{"compound": "Cs₂GeAs₂", "space_group": "Ibam, #72", "system": "neutral Ge antisite on the As site, 30-atom cell, from the pure elements", "method": "PET-OMat-S (machine-learned potential)", "defect formation enthalpy ΔHf [eV]": 1.1}
{"compound": "rocksaline MgMoN₂", "system": "Lu on the Mg site, 1 in 8", "method": "DFT-HSE06", "calculated maximum gap around the Fermi energy [eV]": 0.863, "calculated energy of the lowest unoccupied state relative to the highest occupied state [eV]": 0.000}
{"compound": "MgTi₂Ir₂Co₂Al", "space_group": "P4̄m2, #115", "system": "Cd on the Al site, 1 in 4", "method": "N12", "remark": "doubtful: it includes the strain energy of another functional's geometry", "substitution energy E_sub [eV]": 2.3}
{"compound": "Pt₅PdCu₆", "space_group": "P2/m, #10", "system": "(001) face, 6.5 Å film", "method": "DFT-r2SCAN", "electronic density of states near the Fermi level (within about 0.2 eV) [states/eV per atom]": 0.845}
{"compound": "Zr₂Ta₂WC₅", "space_group": "C2/m, #12", "system": "neutral Zr monovacancy, 30-atom cell, from the pure elements", "method": "DFT-PBEsol", "defect formation enthalpy ΔHf [eV]": 5.9}
{"compound": "CdZn₅SSe₅", "space_group": "P3m1, #156", "system": "neutral Se monovacancy (site 5 of 5), 36-atom cell, from the pure elements", "method": "MS-B86bl", "remark": "doubtful: it includes the strain energy of another functional's geometry", "defect formation enthalpy ΔHf [eV]": 3.1}
{"compound": "WMoSTe₃", "space_group": "P2₁/m, #11", "system": "2D sheet, 2 layers", "method": "mTASK", "electron affinity [eV]": 3.1}
{"compound": "CrHfCN", "space_group": "Cm, #8", "system": "Fe on the Cr site, 1 in 8", "method": "r2SCAN+rVV10", "remark": "doubtful: it includes the strain energy of another functional's geometry", "substitution energy E_sub [eV]": 2.3}